SrPtAl₆ [P4/mmm, No. 123], neutral Sr interstitial, 32-atom cell | SCAN+rVV10 | average DOS within approximately ±0.4 eV of the Fermi level: 0.269 states/eV per atom